First-principles data

[revPBE] Ag2Cu3AuSn2 (space group #6), (001) plane strained biaxially by -1%: near-Fermi-level density of states (DOS, window half-width ≈ 0.2 eV) = 0.262 states/eV per atom